First-principles data

Q: What does HSE06+rVV10 on r2SCAN+rVV10 geometries give for one Ta atom on free-standing monolayer h-BN with a single N vacancy (where it lands from above, in a periodic sheet of 71 atoms)?
A: The highest filled level relative to the vacuum (on the atom's side) is -4.58 eV and the lowest empty level relative to the vacuum (on the atom's side) is -2.52 eV.

Q: What does RPBE//rev-vdW-DF2 give for the reaction AlBr* → Al* + Br* on Mo(110) (remark: an earlier saddle may be higher; the saddle is mainly another motion than the bond's breaking)?
A: The activation barrier from the adsorbed reactant is 0.44 eV and the energy of the transition state relative to the gas-phase reactant is -1.97 eV.

Task: estimate the r²SCAN result for a Zn atom (bonded to 4 O; 3.63 Å from the defect) at an O vacancy holding one H (charge +1; as H on metal; the missing O was bonded to 1 In, 1 Ga and 1 Zn; nearest metals Ga at 1.5 Å, Zn at 2.4 Å, In at 3.3 Å, Zn at 3.4 Å and Zn at 3.4 Å) in amorphous InGaZnO4 of low density (5.24 g/cm³) (remark: such values missed their lab check; a learned potential made the glass).
Answer: quadrupole coupling C_Q of ⁶⁷Zn 39.2 MHz and field-gradient asymmetry η 0.43

Q: What does RPBE//rev-vdW-DF2 give for the reaction CH3CH* → CH3* + CH* on Al-terminated Al3Ta(110) (remark: not checked against measurements)?
A: The reaction energy (each species adsorbed separately) is 0.28 eV.

Task: estimate the transition-state theory on r2SCAN+rVV10 result for the reaction [C2H3O2]* + Ru(C6H6)(chd) → [C2H3O2]Ru(C6H6)* + chd (Ru(C6H6)(chd) = (benzene)(1,3-cyclohexadiene)ruthenium) at a full inhibitor layer of acetic acid (bound by AcOH → C2H3O2* + ½ H2; 5.6 per nm²) on TiN (100), bare (10 Pa gas pressure, 1.78 nm² cell) (remark: not checked against measurements; a higher saddle may lie on the way; a spectator ligand has slipped on or left its metal; from a constrained structure, not a true saddle; the constraint may raise the top; with estimated vibrations).
Answer: log10 of the net rate per site in s⁻¹, ignoring competing reactions (150 °C) -47.4, log10 of the net rate per site in s⁻¹, ignoring competing reactions (250 °C) -38.5 and log10 of the net rate per site in s⁻¹, ignoring competing reactions (350 °C) -32.5

Task: estimate the PBE0-D3(BJ) result for the gas-phase reaction TaF4(NEt2) → TaHF4 + EtN=CHMe.
Answer: magnitude of the transition state's imaginary frequency 348 cm-1, C-H distance in the transition state (breaking bond) 1.821 Å, Ta-N distance in the transition state (breaking bond) 2.195 Å and Ta-H distance in the transition state (forming bond) 1.853 Å

Task: estimate the B2GP-PLYP-D3(BJ)//ωB97X-D3(BJ) result for the gas-phase dissociative electron attachment e⁻ + Zn(OH)(acac) → Zn(acac)⁻ + OH (acac: acetylacetonato) (remark: not checked against measurements).
Answer: thermochemical threshold energy at 0 K 2.87 eV

Task: estimate the rev-vdW-DF2 result for solid Al2(C4H7O3)2(Me)4 (C4H7O3 has SMILES COC(=O)C(C)[O-]) (hypothetical molecular crystal built by substitution into the Ga analogue's structure, P21/c, 2 f.u. per primitive cell).
Answer: mean Al-O bond length 1.912 Å, mean Al-C bond length 1.983 Å, shortest intermolecular C-H contact 2.81 Å, shortest intermolecular O-H contact 2.54 Å, shortest intermolecular H-H contact 2.31 Å and shortest intermolecular Al-C contact 4.30 Å

Task: estimate the rev-vdW-DF2 result for SiC(CH3)(NCH3)2 adsorbed on the Ru(10-11) surface.
Answer: shortest bond from adsorbate N to surface Ru 2.07 Å, shortest bond from adsorbate Si to surface Ru 2.38 Å, longest C-N bond length within the adsorbate 1.49 Å, C-C bond length within the adsorbate 1.52 Å and C-Si bond length within the adsorbate 2.04 Å

Q: What does ωB97M(2)//PBE0-D3(BJ) give for the gas-phase reaction W(OEt)6 → WH(OEt)5 + MeCHO (remark: not checked against measurements)?
A: The reaction enthalpy at 298 K is 159.4 kJ/mol.

Q: What does ωB97X-D3(BJ) give for the gas-phase ligand exchange Cu(acac)2 + SiH3N(CH3)2 → Cu(N(CH3)2)(acac) + SiH3OC(CH3)(CHC(CH3)(O)) (acac: acetylacetonate)?
A: The reaction entropy at 298 K and 1 bar is 20.4 J/(mol K) and the zero-point contribution to the reaction enthalpy is -1.6 kJ/mol.

Task: estimate the r²SCAN result for Pt on Ti's site in Ti5Si3 in P63/mcm (the lowest of the inequivalent sites) (remark: not checked against measurements; a lower electronic state may exist).
Answer: solution energy (against bulk Pt and bulk Ti) 0.42 eV